Cu2GaBi [P-6m2], Sb substituting for Bi, 1 in 8 / DFT-PBEsol / substitution energy E_sub -0.4 eV